the aqueous SiH(GeH3)2-GeH3 + HF reaction (Si–Ge cleavage, SiGe cluster model) (plus 3 explicit H2O, etchant conc. 1 M, proceeding associatively) was studied in LC-ωPBE-D3(BJ)/SMD//B3LYP-D4 (remark: this method missed its lab check; in ωB97M-V/SMD it lies below a neighboring minimum, so is no barrier from that side), where its Gibbs energy of the first transition state relative to the separated reactants (Si-F forms and 2 H transfers, 25 °C) equals 86.9 kJ/mol and its Gibbs energy of the third transition state relative to the separated reactants (H transfer, 25 °C) equals 105.4 kJ/mol.

Within LC-ωPBE-D3(BJ)/SMD//B3LYP-D4, the aqueous-phase hydrolysis of the Si-O linkage by H3O⁺ in the Si(OSiH3)3-OSiH3 cluster representing SiO2 (plus 3 explicit H2O, etchant conc. 1 M, proceeding associatively) (remark: this method missed its lab check; the vibrations don't confirm a saddle; probably too high, as the hydronium must stay beside the bond) is found to have a Gibbs energy of the first transition state relative to the separated reactants (Si-O forms, 25 °C) of 97.9 kJ/mol.

the cleavage of the Al–N bond by aqueous Cl⁻ in the Al(OH)2(H2O)-NHAl(OH)2(H2O) cluster model of AlN (3 additional explicit waters, etchant concentration 1 mol/L, via initial coordination of the entering group to the metal) was studied in ωB97M-V/C-PCM//B3LYP-D4 (remark: this method missed its lab check; in ωB97M-V/SMD it lies below a neighboring minimum, so is no barrier from that side; includes the metal's uptake of water; the metal may hold too few waters; forms with a further bridge, which can be much lower, were left out), where its Gibbs energy of the first transition state relative to the separated reactants (Al-Cl forms, 25 °C) equals 8.2 kJ/mol.

Within ωB97M-V/SMD//B3LYP-D4, the H3PO4-aided reaction of SiF3-NHSiH3 (SiN cluster model) with liquid water to break the Si-N bond (plus 3 explicit H2O, etchant conc. 1 M, proceeding associatively) (remark: this method missed its lab check; no saddle was found, so a constrained structure stands in for it) is found to have a Gibbs energy of the first transition state relative to the separated reactants (Si-O forms, 25 °C) of 26.5 kJ/mol and a Gibbs energy of the sixth transition state relative to the separated reactants (Si-N breaks, 25 °C) of 1.4 kJ/mol.